Simulation summary

r2SCAN+rVV10 with HSE06 band edges gives Mo0.25W0.75Se2 on MoSeS (remark: this method failed a lab check: barrier for holes) a VBO (MoSeS relative to Mo0.25W0.75Se2) of -0.928 eV.

r2SCAN+rVV10 with HSE06 band edges gives the GeSe(001)/SrO(100) heterointerface a VBO (GeSe relative to SrO) of 2.33 eV and a CBO (GeSe relative to SrO) of -1.11 eV.